Calculated properties

## the transition state for diffusion of H into the stepped Rh(211) surface, 1.4 H atoms/nm², between its most stable site on the surface and that up to 2.15 Å deep
rev-vdW-DF2 results
height of H above the clean surface's top atoms: -1.37 Å
distance from H to the nearest Rh: 1.70 Å
Bader charge of H: -0.12 e

## a single P adatom on bare NiSi(010), in the setting Pnma, whose b is the shortest axis
transition-state theory on RPBE with r2SCAN+rVV10's prefactor results
remark: the same calculation in r2SCAN+rVV10 missed its lab check on barriers; probably depends on the cell's size; the thin slab distorts; the surface is metastable, as it has a lower form
rate per path of hopping in the second easiest direction (25 °C): 7.1e-06 s⁻¹
rate per path of hopping in the second easiest direction (100 °C): 0.030 s⁻¹
rate per path of hopping in the second easiest direction (250 °C): 400 s⁻¹
rate per path of hopping in the second easiest direction (400 °C): 79000 s⁻¹

## reaction Al(N(CH3)2)2(acac)* → Al(N(CH3)2)2* + acac* on Al/Cu-terminated θ-CuAl2(101), acac: acetylacetonate
rev-vdW-DF2 results
remark: the surface itself rearranges
Al-O distance in the transition state (breaking bond): 2.40 Å
magnitude of the transition state's imaginary frequency (rigid slab): 113 cm-1
net Bader charge on the adsorbate in the transition state: -0.76 e
zero-point correction to the forward barrier: -0.07 eV

## non-crystalline In-Zn oxide of metal composition In:Zn = 1:3, In atom (bonded to 5 O; 3.49 Å from the defect) at an O vacancy with one H 3.5 Å away (charge -1; as H on metal; the missing O was bonded to 1 In and 3 Zn; the metals nearest to the vacant site are Zn at 1.5 Å, Zn at 2.0 Å, Zn at 2.1 Å, In at 2.1 Å and In at 3.5 Å)
r²SCAN results
remark: such values missed their lab check, which had only other elements; a learned potential made the glass; it may ionize in a larger cell; metals trap two of the electrons, and in HSE06 such forms are almost never as stable as charge +1
quadrupole coupling C_Q of ¹¹⁵In: -162 MHz
field-gradient asymmetry η: 0.52

## N2H4* → 2 NH2* on I-precovered Mo(110) (6.2 I/nm²), 1.12 nm² cell
harmonic transition-state theory on r2SCAN+rVV10//rev-vdW-DF2 results
remark: the same calculation in rev-vdW-DF2 missed its lab check on clean surfaces' barriers; any barrier to entering the layer is left out; only an estimate, as no saddle converged
log10 of the reaction probability per collision from the gas (300 °C, if the layer doesn't block it): -0.5

## reaction Ru(EtCp)2* → Ru(cyclo[C(CH2CH3)CCHCHCH])(EtCp)* + H* on Ru(10-15)
harmonic transition-state theory on r2SCAN+rVV10//rev-vdW-DF2 results
remark: the same calculation in rev-vdW-DF2 missed its lab check on barriers; an adsorbate's ring lies on the surface, and has nearly left its metal; the barrier may be too low, as DFT didn't follow the whole path
log10 of the forward rate constant in s⁻¹ (200 °C): 6.3
log10 of the forward rate constant in s⁻¹ (300 °C): 7.4
log10 of the forward rate constant in s⁻¹ (400 °C): 8.2
log10 of the backward rate constant in s⁻¹ (300 °C, per site at unit coverages): -13.3

## cubic scandium oxide, Be_i migration, path: the lowest for long-range travel, charge +2
r²SCAN results
remark: not checked against measurements
migration barrier at a hydrostatic volume change of -1.5%: 1.557 eV
migration barrier at a hydrostatic volume change of +1.5%: 1.737 eV
migration barrier at -2% biaxial strain in the (001) plane in the most favourable orientation: 1.442 eV
migration barrier at -1% strain under uniaxial stress along [110] in the most favourable orientation: 1.568 eV
migration barrier at +1% strain under uniaxial stress along [110] in the most favourable orientation: 1.664 eV

## bixbyite indium oxide (Ia-3), N-Ti pair (N_O–Ti_In), charge +3, C1 symmetry
RPBE at r2SCAN's lattice results
bond length N-O (at the defect): 1.365 Å

## GaAs(110) surface carrying 17.7 adsorbed fluorine atoms per nm², with no adsorbates beforehand, removal of one surface atom as GaF(g), 1.35 nm² cell
HSE06//r2SCAN+rVV10 results
remark: not checked against measurements; a rebuilt layer, which a real surface needn't reach; an upper bound
removal energy (at the easiest site found, with any ligands taken from the surface): 4.00 eV

## amorphous In-Ga-Zn oxide (In:Ga:Zn = 4:1:1), O atom (neighbours Zn at 1.90 Å (which has 3 O), In at 2.11 Å (5 O), In at 2.14 Å (6 O), In at 2.46 Å (6 O); 2.28 Å from the defect) at an O vacancy (charge +2; the missing O was bonded to 2 In and 1 Zn; nearest metals In at 2.3 Å, Zn at 2.4 Å, In at 2.6 Å, Zn at 2.9 Å and In at 3.1 Å)
r2SCAN with a full core hole results
remark: such values missed their lab check; a learned potential made the glass
shift of the onset of the O K-edge absorption (relative to the same atom without the defect): 0.11 eV
shift of the centroid of the O K-edge absorption (relative to the same atom without the defect): -0.27 eV

## CC(O)CO* → CC(C)O* + O* on Ir(100)
RPBE//rev-vdW-DF2 results
activation barrier from the adsorbed reactant: 1.50 eV

## the gas-phase oxidative addition IrCl3 + CH4 → IrH(CH3)Cl3
PW6B95-D3(BJ) on a saddle from the learned potential OrbMol-v2 results
remark: not checked against measurements; DFT didn't confirm this saddle; strong spin-orbit coupling is left out
transition-state electronic energy relative to the separated reactants (singlet path, step 1 of 2): 49.2 kJ/mol
transition-state electronic energy relative to the separated reactants (singlet path, step 2 of 2): 61.2 kJ/mol

## 2H-molybdenum disulfide, F-Re pair (F_S–Re_Mo), 2H polytype, at the measured lattice, charge 0
r²SCAN results
remark: such values missed their lab check, which had only other elements
initial-state S 2p binding-energy shift from the perfect crystal (one atom 2.3 Å from the defect's centre): 0.17 eV
initial-state Mo 3d binding-energy shift from the perfect crystal (mean over 2 atoms 2.3 Å from the defect's centre): 0.28 eV
initial-state S 2p binding-energy shift from the perfect crystal (mean over 2 atoms 2.6 Å from the defect's centre): 0.10 eV
initial-state S 2p binding-energy shift from the perfect crystal (one atom 3.3 Å from the defect's centre): -0.04 eV
initial-state Mo 3d binding-energy shift from the perfect crystal (mean over 2 atoms 3.4 Å from the defect's centre): 0.01 eV
initial-state S 2p binding-energy shift from the perfect crystal (mean over 2 atoms 3.5 Å from the defect's centre): 0.08 eV

## clean Si(111)-2×2 with adatoms, band of the rock of BH3 bonded to Si (2 modes per cell) at the reacting site after the step B2H6(g) → BH3* + BH3(g) (at an adatom and the nearest rest atom (bare Si and bare Si)), 1.5 nm² cell
r2SCAN+rVV10 results
remark: not checked against measurements; the product may have lower forms
infrared intensity (per cell, field normal to the surface): 0.0 km/mol

## orthorhombic Hf0.5Zr0.5O2(100)/amorphous SiO2 stack, O atom (bonded to 1 Si at 1.60 Å and 1 Hf at 2.03 Å with an angle of 100°; 4.4 Å from the defect's centre; 0.7 Å into the amorphous SiO2 from the interface) at an O vacancy (charge 0; 0.6 Å into the amorphous SiO2 from the interface) in a stack
HSE06 ΔSCF results
remark: atoms' shifts narrowly missed their lab check; one small model of the interface; the alloy is an ordered stand-in; includes a wider rearrangement of the stack; includes this model's interface dipole
core-level O 1s binding-energy shift (relative to the mean line inside the orthorhombic Hf0.5Zr0.5O2 without the defect): -0.31 eV

## Sb on Si's site near the interface of nitrided SiO2 on the polar faces of 4H-SiC, 3.1 Å into the 4H-SiC from interface 1, the Si face, (0001), of 4H-SiC against nitrided SiO2
r²SCAN results
remark: one site in one model; shallow levels aren't counted
stable charge with the Fermi level at the VBM of 4H-SiC: 1 e
stable charge with the Fermi level at the CBM of 4H-SiC: 0.00 e

## gaseous Sb(vinyl), name: vinylantimony
binary-encounter-Bethe (BEB) theory on Hartree-Fock orbitals with an ωB97M-V threshold results
remark: this method missed its lab check
peak total electron-impact ionization cross section: 9.82 Å²

## gaseous Zr(NMe2)3(O2CH), name: tris(dimethylamido)(formato)zirconium
ωB97X-D3(BJ) results
zero-point energy: 7.343 eV

## gas-phase reaction between Ta(CH3)3Cl2 and GeH2 yielding the insertion product Ta(GeH2CH3)(CH3)2Cl2
ωB97M-V//ωB97X-D3(BJ) results
remark: this method missed its lab check on activation energies; part of the path wasn't followed, so the barrier may be higher
transition-state enthalpy at 298 K (relative to the separated reactants, singlet path): -14.2 kJ/mol

## gaseous Co(EtCp), name: (ethylcyclopentadienyl)cobalt
binary-encounter-Bethe (BEB) theory on G0W0 levels//ωB97X-D3(BJ) results
remark: not checked against measurements
electron-impact ionization rate coefficient (Maxwellian electrons, kT = 2 eV): 1.4e-15 m³/s
electron-impact ionization rate coefficient (Maxwellian electrons, kT = 3 eV): 7.9e-15 m³/s
electron-impact ionization rate coefficient (Maxwellian electrons, kT = 5 eV): 3.9e-14 m³/s
electron-impact ionization rate coefficient (Maxwellian electrons, kT = 10 eV): 1.7e-13 m³/s

## BiSbTe3 (P2/m), Be atom occupying a Sb lattice site (Be_Sb), an ordered alloy
r2SCAN+rVV10 with HSE06 band edges + a hydrogenic model with r2SCAN's band mass results
remark: an unsure finite-size correction; spin-orbit coupling matters here, and is left out; this method missed its lab check
transition level above valence band (0/-1): 0.00 eV
transition level below conduction band (0/-1): 0.60 eV

## amorphous In-Ga-Zn-O (In:Ga:Zn = 2:1:3), O atom (neighbours Zn at 1.85 Å (which has 4 O), Zn at 1.91 Å (4 O), Zn at 1.94 Å (4 O); 3.01 Å from the defect) at an O vacancy holding one H (charge -1; as H on metal; the missing O was bonded to 2 In, 1 Ga and 1 Zn; nearest metals In at 2.0 Å, In at 2.2 Å, Zn at 2.5 Å, Ga at 3.0 Å and Zn at 3.1 Å)
r²SCAN results
remark: such values missed their lab check; a learned potential made the glass; metals trap two of the electrons, and in HSE06 such forms are almost never as stable as charge +1
quadrupole coupling C_Q of ¹⁷O: 5.86 MHz
field-gradient asymmetry η: 0.25

## tungsten carbide (P-6m2), WC-type structure, under a constant hydrostatic tension of 2 GPa, in tension along [2-1-10], other stresses relaxed, stress and strain counted from the hydrostatic state
r²SCAN results
distance between the W-C neighbours that the load stretches most (at 27.5% tensile strain): 2.412 Å
distance between the W-C neighbours that the load stretches most (at 30% tensile strain): 2.427 Å

## Zn-Ti co-doped wurtzite AlN with 8.33% Zn and 8.33% Ti on the cation sites, (0001) film at -1% biaxial strain, one quasi-random Al40Zn4Ti4N48 cell, lowest unconstrained path found for polarization reversal in 48 formula units
r²SCAN results
remark: not checked against measurements
switching barrier: 83.4 meV per formula unit